Formula  Space group  Method  Result
Ni8CuAu  C2/m, #12  BLYP  DOS near E_F (about ±0.4 eV) 1.426 states/eV per atom; spin polarization near E_F -56.83 %; largest on-site spin moment 0.599 μ_B
Ta2TiW3Mo10  Pmmm  HISS  calculated bandgap 0.00 eV
SrMg2Au4Al  R-3m, #166  r2SCAN  DOS near E_F (about ±0.2 eV) 0.375 states/eV per atom
HfNb2N  P4/nmm, #129  PBEsol  DOS near E_F (about ±0.2 eV) 0.790 states/eV per atom